Computed values

Q: What does DFT (r2SCAN) give for an O atom (of a hydroxyl; neighbours In at 2.23 Å (which has 5 O), In at 2.31 Å (5 O), In at 2.38 Å (5 O); H at 0.980 Å; 0.98 Å from the defect) at interstitial H (charge +1; as a hydroxyl; nearest metals In at 2.6 Å, In at 2.7 Å, In at 2.8 Å, In at 2.9 Å and In at 2.9 Å) in amorphous In2O3 (remark: such values missed their lab check; a learned potential made the glass)?
A: The NQCC C_Q for ¹⁷O is -5.79 MHz and the asymmetry ηQ of the quadrupole coupling tensor is 0.53.

Task: estimate the HSE06 on r2SCAN geometries result for an O atom (bonded to 1 In, 2 Ga and 1 Zn; 2.45 Å from the defect) at interstitial H (charge -1; as H on metal; nearest metals Ga at 1.7 Å, In at 2.1 Å, In at 2.1 Å, In at 2.9 Å and Ga at 3.2 Å) in amorphous multicomponent oxide with In, Ga and Zn cations in a mole ratio of 3:2:1 (remark: such values missed their lab check; a learned potential made the glass; usually not the lowest form at this charge).
Answer: NQCC C_Q for ¹⁷O 2.57 MHz

Task: estimate the DFT (r2SCAN) result for an O atom (bonded to 1 In and 2 Ga; 3.82 Å from the defect) at an O vacancy (charge 0; the missing O was bonded to 1 In and 2 Ga; nearest metals Ga at 1.5 Å, In at 2.1 Å, Ga at 2.1 Å, In at 3.0 Å and In at 3.5 Å) in amorphous ternary oxide containing indium and gallium in a mole ratio of 2 to 1 (remark: such values missed their lab check; a learned potential made the glass).
Answer: NQCC C_Q for ¹⁷O 5.98 MHz and asymmetry ηQ of the quadrupole coupling tensor 0.45

Q: What does DFT (r2SCAN) give for an O atom (bonded to 1 In and 2 Ga; 3.10 Å from the defect) at an O vacancy with one H 3.3 Å away (charge -1; as H on metal; the missing O was bonded to 2 Ga and 1 Zn; the metals nearest to the vacant site are In at 1.5 Å, Ga at 1.8 Å, Zn at 2.1 Å, In at 3.2 Å and Ga at 3.3 Å) in amorphous multicomponent oxide with In, Ga and Zn cations in a mole ratio of 1:2:1 (remark: such values missed their lab check; a learned potential made the glass; metals trap two of the electrons, and in HSE06 such forms are almost never as stable as charge +1)?
A: The NQCC C_Q for ¹⁷O is 4.45 MHz and the asymmetry ηQ of the quadrupole coupling tensor is 0.37.

Task: estimate the DFT (r2SCAN) result for an O atom (bonded to 1 In and 2 Ga; 2.69 Å from the defect) at interstitial H (charge +1; as a hydroxyl; nearest metals Ga at 2.4 Å, In at 2.8 Å, Ga at 2.8 Å, Ga at 3.0 Å and In at 3.1 Å) in amorphous multicomponent oxide with In, Ga and Zn cations in a mole ratio of 1:4:1 (remark: such values missed their lab check; a learned potential made the glass).
Answer: NQCC C_Q for ¹⁷O -4.48 MHz and asymmetry ηQ of the quadrupole coupling tensor 0.58

Q: What does DFT (r2SCAN) give for an O atom (bonded to 4 In; 3.61 Å from the defect) at an O vacancy (charge 0; the missing O was bonded to 2 In and 2 Zn; nearest metals In at 1.6 Å, In at 1.8 Å, Zn at 2.3 Å, Zn at 2.5 Å and Zn at 3.2 Å) in amorphous multicomponent oxide with In, Ga and Zn cations in a mole ratio of 3:1:1 (remark: such values missed their lab check; a learned potential made the glass; includes a lasting rearrangement of the glass)?
A: The NQCC C_Q for ¹⁷O is -3.28 MHz and the asymmetry ηQ of the quadrupole coupling tensor is 0.64.

Task: estimate the LAK on r2SCAN geometries result for an O atom (bonded to 4 Zn; 3.57 Å from the defect) at an O vacancy (charge 0; the missing O was bonded to 1 Ga and 3 Zn; nearest metals Zn at 1.5 Å, Ga at 1.6 Å, Zn at 2.0 Å, Zn at 2.7 Å and Zn at 3.5 Å) in amorphous multicomponent oxide with In, Ga and Zn cations in a mole ratio of 1:3:6 (remark: such values missed their lab check; a learned potential made the glass).
Answer: NQCC C_Q for ¹⁷O -1.83 MHz

Task: estimate the LAK on r2SCAN geometries result for an O atom (bonded to 2 In and 2 Zn; 3.46 Å from the defect) at interstitial H (charge +1; as a hydroxyl; nearest metals Zn at 2.5 Å, Zn at 2.5 Å, Zn at 2.7 Å, Zn at 2.7 Å and In at 2.8 Å) in amorphous ternary oxide containing indium and zinc in a mole ratio of 1 to 2 (remark: such values missed their lab check; a learned potential made the glass).
Answer: NQCC C_Q for ¹⁷O 1.67 MHz